{"formula": "YNiCu", "sg": "Pmma", "case": "+2% isotropic strain within the (100) plane", "xc": "HSE06 hybrid DFT", "computed band gap [eV]": 0.00}
{"formula": "Fr₃Bi", "sg": "P6₃/mmc", "xc": "HSE06 hybrid DFT", "computed band gap [eV]": 0.00}
{"formula": "BaSrSn₂Br₁₂", "sg": "R3̄m", "xc": "TASK", "computed band gap [eV]": 2.28}
{"formula": "Ta3W2Mo3", "sg": "Immm", "case": "+2.4% uniaxial strain along [010]", "xc": "r2SCAN meta-GGA", "computed band gap [eV]": 0.00}
{"formula": "Sn2Ge3C", "sg": "Cm", "xc": "r2SCAN meta-GGA", "computed band gap [eV]": 0.00}
{"formula": "Pb₂CrWO₆", "sg": "Fm3̄m", "case": "+0.8% uniaxial deformation along [110]", "xc": "HSE06 hybrid DFT", "computed band gap [eV]": 0.00}
{"formula": "TiCo2B4", "sg": "Immm", "xc": "PBEsol+DMFT", "computed band gap [eV]": 0.00}
{"formula": "SO₂", "sg": "Aea2", "case": "-0.8% uniaxial deformation along [100]", "xc": "r2SCAN meta-GGA", "computed band gap [eV]": 3.18}
{"formula": "Cd₄MgHgSe₄Te₂", "sg": "Pmm2", "xc": "r2SCAN0+SOC", "computed band gap [eV]": 1.85}
{"formula": "BaLa₂MgS₅", "sg": "I4/mcm", "case": "-1% uniaxial deformation along [110]", "xc": "HSE06 hybrid DFT", "computed band gap [eV]": 2.29}
{"formula": "Ba₃SSe₂", "sg": "Immm", "xc": "DFT (PBEsol)", "computed band gap [eV]": 1.85}
{"formula": "Ca₄Au₂Se", "sg": "P2₁/m", "xc": "DFT (PBEsol)", "computed band gap [eV]": 0.00}
{"formula": "MoO3", "sg": "Cmcm", "case": "-0.8% biaxial strain in the (100) plane", "measured": "unstrained MoO3 (Pnma): optical gap = 3.05 eV", "xc": "HSE06 hybrid DFT", "computed band gap [eV]": 1.12}
{"formula": "Cu2GeTe3", "sg": "Imm2", "case": "+1% uniaxial strain along [001]", "xc": "revTPSS", "computed band gap [eV]": 0.00}
{"formula": "In₂AlN₃", "sg": "P3m1", "xc": "DFT-LDA", "computed band gap [eV]": 0.39}
{"formula": "Hf3VCo4", "sg": "P4/mmm", "case": "-1% biaxial strain in the (001) plane", "xc": "HSE06 hybrid DFT", "computed band gap [eV]": 0.00}
{"formula": "C₂H₂BClF₃N", "sg": "P1̄", "case": "under 0.5 GPa pressure", "xc": "HSE06+D3(BJ)", "computed band gap [eV]": 6.39}
{"formula": "SnZnSSe", "sg": "P3m1", "xc": "LAK", "computed band gap [eV]": 1.32}
{"formula": "GePbC", "sg": "Ima2", "case": "under 9 GPa pressure", "xc": "DFT-LDA", "computed band gap [eV]": 0.00}
{"formula": "Mg₃Cu₂Zn₂P₄", "sg": "P3̄m1", "case": "-1.6% uniaxial deformation along [112̄0]", "xc": "HSE06 hybrid DFT", "computed band gap [eV]": 0.00}
{"formula": "BaTl₂Se₂O₈", "sg": "R3̄m", "case": "[0001]–[112̄0] shear strain: +1.8%", "xc": "HSE06 hybrid DFT", "computed band gap [eV]": 5.46}
{"formula": "antiperovskite Y3TlC", "sg": "Pm-3m", "xc": "DFT (PBEsol)", "computed band gap [eV]": 0.00}
{"formula": "Ba3Sr3Ir3Al2Ga", "sg": "Cm", "case": "+1.6% uniaxial strain along [010]", "xc": "HSEsol", "computed band gap [eV]": 0.00}
{"formula": "Se", "sg": "C222₁", "case": "-0.5% uniaxial deformation along [100]", "measured": "unstrained Se (P3121): band gap = 1.81 eV", "xc": "evGW0@r2SCAN", "computed band gap [eV]": 1.75}